Calculated properties

## Rh in place of one Ti atom 1.8 Å below the Si-terminated C54-TiSi2(111) surface, axes a < b < c
r2SCAN+rVV10 on rescaled rev-vdW-DF2 geometries results
remark: the same calculation in rev-vdW-DF2 missed its lab check on pure metals; the clean surface is partly reconstructed
formation energy of substitutional Rh on the Ti site (referenced to the elemental solids): 0.71 eV
E_seg (vs. equivalent site 4.7 Å deep, negative when this site is preferred): -0.16 eV

## O in place of one Al atom 5.8 Å below the Al-terminated RuAl(100) surface, O relaxes off the site
BEEF-vdW on rescaled rev-vdW-DF2 geometries results
remark: the same calculation in rev-vdW-DF2 missed its lab check on pure metals
E_sub (O from H2O(g) − H2(g), Al to Al(s)): 4.95 eV